DFT results

## CoRh in R-3m
PBE results
remark: doubtful: it includes the strain energy of another functional's geometry
relative energy vs. the Pm polymorph: 6.34 meV per atom